First-principles data

compound & system & functional & remark & result \\
\hline
α-cristobalite SiO2(101) surface with 4.9 single silanol groups per nm² & band of the Hf-Cl stretch of Cl bonded to Hf (one mode per cell) at the reacting site after the step Zn-O-H* + HfCl4 → Zn-O-HfCl3* + HCl (earlier: ZnMe2 binds at O-H and loses Me as CH4, then H2O replaces the grafted group's Me with OH, releasing CH4), A_cell = 1.6 nm² & DFT (PBEsol) & such values missed their lab check in r2SCAN+rVV10; the product may have lower forms; less sure, as it couples to atoms that were held & ω_harm 345 cm-1 \\
β-Si3N4(0001) covered with NH2 (6.0 nm⁻²) and NH (6.0 nm⁻²) & band of the scissor of NH2 bonded to Si (4 modes per cell) at the reacting site after the step Ru(dmbd)(CO)3 → Ru(dmbd)(CO)2* + CO (dmbd = 2,3-dimethylbutadiene), A_cell = 1.5 nm² & r2SCAN+rVV10 & such values missed their lab check in r2SCAN+rVV10; the product may have lower forms & harmonic vibrational frequency (intensity-weighted average) 1543 cm-1; harmonic wavenumber with deuterium substituted for hydrogen 1159 cm-1 \\